PBEsol on HSE06 geometries run on wurtzite gallium nitride (P63mc), pair made of a P-for-N substitution and a vacancy on the N sublattice (P_{N}–V_{N}), charge 0, spin 1/2, about Cs symmetry, nucleus: Ga with 4 N at 1.93 to 1.94 Å, 6.19 Å from the atom with the most spin (remark: the isotropic part lacks core polarization) finished: isotropic ⁶⁹Ga hyperfine coupling a = 67.1 MHz, axial ⁶⁹Ga hyperfine coupling b (A∥ = a + 2b) = 4.99 MHz